hydroxylated wurtzite ZnO(0001) surface with 5.6 OH per nm² in bridge sites, C atom (bonded to 3 H and N; one of 2 alike) of intact adsorbed HNMe2, adsorbate coverage of 0.92 per nm²
functional: r2SCAN ΔSCF on r2SCAN+rVV10 geometries
remark: the slab has an unscreened polarization field; the slab's own field lowers the top's lines by roughly 0.2 eV against the substrate's; a bond of the surface opens
E$_B$(C 1s) (adsorbate-free surface E$_{vac}$ = 0, calibrated to one experimental line): 289.77 eV

bare hexagonal La2O3(0001), C atom (in C5H7O2; bonded to 3 H and C; one of 2 alike) of reacted acetylacetone (enol) (split into C5H7O2 (on La) and H (on O)), coverage 0.83 per nm²
functional: PBEsol ΔSCF on r2SCAN+rVV10 geometries
remark: its lab check passed, but had no case like this; other products may be lower; a little less sure, as it converged slowly
E$_B$(C 1s) (adsorbate-free surface E$_{vac}$ = 0, calibrated to one experimental line): 289.87 eV

Si(111) slab with every first-layer Si terminated by a single OH, C atom (in C2H6In; bonded to 3 H and In; one of 2 alike) of reacted InMe3 (split into C2H7InO (with OH from the slab, with no bond to the surface) and CH3 (on Si)), adsorbate coverage of 0.87 per nm²
functional: r2SCAN ΔSCF on r2SCAN+rVV10 geometries
remark: its lab check passed, but had no case like this; an idealized termination; other products may be lower
E$_B$(C 1s) (adsorbate-free surface E$_{vac}$ = 0, calibrated to one experimental line): 288.98 eV

beta-Ga$_2$O$_3$ (010) (clean surface), C atom (in C2H6Ga; bonded to 3 H and Ga; C-Ga 1.97 Å) of reacted GaMe3 (split into C2H6Ga (on O) and CH3 (on Ga)), adsorbate coverage of 0.73 per nm²
functional: HSE06 ΔSCF on r2SCAN+rVV10 geometries
remark: its lab check passed, but had no case like this; the surface is metastable, as it has a lower form; other products may be lower
E$_B$(C 1s) (adsorbate-free surface E$_{vac}$ = 0, calibrated to one experimental line): 289.96 eV

bare Ir(111), C atom (bonded to H and 2 C, and to Ir of the surface; C-C 1.48 to 1.51 Å, C-surface Ir 2.10 Å; one of 2 alike) of intact adsorbed (1,3-cyclohexadiene)(methylcyclopentadienyl)iridium, coverage 0.98 per nm²
functional: PBEsol ΔSCF on r2SCAN+rVV10 geometries
remark: its lab check passed, but had no case like this; partly dissociated, with a bond stretched by over 18%
binding energy of the C 1s photoemission line (zero at the Fermi level, calibrated using one measured line): 283.76 eV

bare (111)-oriented aluminum surface, C atom (bonded to 3 H and C; one of 4 alike) of intact adsorbed Si(OEt)4, adsorbate coverage of 0.91 per nm²
functional: r2SCAN ΔSCF on r2SCAN+rVV10 geometries
remark: its lab check passed, but had no case like this; the hole is probably overscreened in this small cell; a charge-transfer final state, so the main line may lie higher
binding energy of the C 1s photoemission line (zero at the Fermi level, calibrated using one measured line): 286.47 eV

bare (110)-oriented tungsten surface, C atom (bonded to 3 H and N; one of 9 alike) of intact adsorbed Ta(NMe2)5, adsorbate coverage of 0.88 per nm²
functional: r2SCAN ΔSCF on r2SCAN+rVV10 geometries
remark: its lab check passed, but had no case like this; partly dissociated, with a bond stretched by over 18%; at best metastable, as a reacted form is lower
binding energy of the C 1s photoemission line (zero at the Fermi level, calibrated using one measured line): 285.22 eV

bare zinc-blende ZnS(110), C atom (bonded to 2 O and C) of intact adsorbed acetic acid, adsorbate coverage of 0.82 per nm²
functional: PBEsol ΔSCF on r2SCAN+rVV10 geometries
remark: its lab check passed, but had no case like this; less sure, as electrons probably drifted into a level that the hole pulls down
E$_B$(C 1s) (adsorbate-free surface E$_{vac}$ = 0, calibrated to one experimental line): 294.29 eV